| crystal | space group | method | net spin moment [Bohr magnetons per atom] |
|---|---|---|---|
| LaFe9Ga4B | I4/mcm | PBE | 1.10 |